First-principles data

Task: estimate the DD-r²SCAN + one-dimensional multiphonon theory with HSE06 coupling result for Sb substituting for La in hexagonal La₂O₃ (net spin 1 μB at charge -1 and 0 μB at charge -2, in a metastable form at charge -2) (remark: one charge is never the lowest (negative U); such values missed their lab check badly, and real capture can be far faster).
Answer: direct multiphonon capture cross-section at 300 K (electron capture at charge -1) 2.1e-17 cm²

Task: estimate the ωB97M-V/SMD//B3LYP-D4 result for H₂O₂/F⁻ oxidation of the Ge-H bond in the SiGe cluster model Ge(SiH₃)₃-H, in water (3 further explicit waters, etchant at 1 mol/L, its parts already together, one-step oxidation) (remark: this method missed its lab check; B3LYP-D4 and ωB97M-V disagree, so the saddle may be misplaced; probably too high, as this functional overestimates saddles with a long O-O bond; ωB97M-V's barriers for Ge and SiGe are far above those from measured etch rates).
Answer: gas-phase electronic part of the Gibbs energy barrier at 25 °C 109.3 kJ/mol, continuum solvation part of the Gibbs energy barrier at 25 °C 10.9 kJ/mol, zero-point part of the Gibbs energy barrier at 25 °C -9.1 kJ/mol, thermal enthalpy part of the Gibbs energy barrier at 25 °C 4.3 kJ/mol and entropic (-TΔS) part of the Gibbs energy barrier at 25 °C 41.1 kJ/mol

Q: What does r²SCAN give for Cu substituting for Ce in fluorite CeO₂ (remark: the spin is unsure; a lower state may be missing)?
A: The unpaired electrons (charge -2) is 1 and the unpaired electrons (charge -3) is 0.0.

Task: estimate the r²SCAN+rVV10 result for Co_5 on bare Si(100)-p(2×2) featuring buckled surface dimers, no passivation (lowest heaped or upright form) (remark: an atom lies within the surface).
Answer: net Hirshfeld spin moment on the cluster 3.9 μB

Q: What does r²SCAN on r²SCAN+rVV10 geometries give for a surface Re atom (bonded to 9 Re, and to Si of the adsorbate; level with the adsorbate-free surface's top heavy atom; one of 2 alike) beside the adsorbed product of the step SiMe3(NMe2) → SiMe3* + NMe2* on bare Re(0001) (coverage 0.95 per nm²) (remark: the product may have lower forms)?
A: The Bader charge of Re (ground state) is -0.10 e, the Bader charge of Re (with the core hole, counting its charge) is -0.59 e and the range of the initial-state Re 4f7/2 shifts over the like atoms (highest less lowest) is 0.13 eV.

Task: estimate the r²SCAN ΔSCF result for F on O's site next to Mg on Ga's site in beta-Ga2O3 (space group C2/m) (charge 0, on the O site with 3 Ga at 1.84 to 1.94 Å and the Ga site with 6 O at 1.94 to 2.07 Å, atom: F with 2 Ga at 1.91 to 2.17 Å and 1 Mg at 2.11 Å, part of the defect) (remark: such values missed their lab check, which had only other elements).
Answer: core-level F 1s binding-energy shift (relative to F on O's site at charge +1) -0.28 eV, initial-state part of the F 1s shift (relative to F on O's site at charge +1) -0.49 eV and final-state (screening) part of the F 1s shift (relative to F on O's site at charge +1) 0.21 eV

Task: estimate the PBE0-D3(BJ)//ωB97X-D3(BJ) result for the protolysis reaction YCl₃(g) + (CH₃)₂NNH₂(g) → Y(CH₃N(CH₃)NH)Cl₂(g) + HCl(g) (remark: the same calculation in ωB97M-V missed its lab check on transition metals' reaction enthalpies).
Answer: reaction enthalpy at 298 K 40.6 kJ/mol

Q: What does binary-encounter-Bethe (BEB) theory on G0W0 levels//ωB97X-D3(BJ) give for gaseous NiH2 (name: nickel dihydride) (remark: not checked against measurements; a ground state's spin is unsure)?
A: The electron-impact ionization rate coefficient (Maxwellian electrons, kT = 2 eV) is 1.2e-16 m³/s, the electron-impact ionization rate coefficient (Maxwellian electrons, kT = 3 eV) is 1e-15 m³/s, the electron-impact ionization rate coefficient (Maxwellian electrons, kT = 5 eV) is 6.2e-15 m³/s and the electron-impact ionization rate coefficient (Maxwellian electrons, kT = 10 eV) is 3e-14 m³/s.